Simulation summary

1. CrSO6 (P4/mmm): DFT-r2SCAN volume 10.7 Å³/atom
2. MnFeAl (I4mm): DFT-PBEsol volume 11.1 Å³/atom
3. SrPd3Au2 (P6/mmm): PET-OMat-S (machine-learned potential) volume 20.2 Å³/atom
4. Y4SeTe2 (R-3m): SG4 volume 27.7 Å³/atom